Simulation summary

α-cristobalite SiO2(101) slab with 4.9 single Si–OH groups per square nanometer of surface, reaction O-H* + SiH2I2 → O-SiHI2* + H2 (first ligand exchange), simulation cell of area 1.63 nm² by transition-state theory on HSE06-D3(BJ)//r2SCAN+rVV10 with a ωB97M-V cluster correction (remark: r2SCAN+rVV10 missed its lab check on barriers) -> log10 of the rate constant of crossing the barrier in s⁻¹ (from the adsorbed state, 300 °C) -1.8, log10 of the rate constant of crossing the barrier in s⁻¹ (from the adsorbed state, 400 °C) 0.2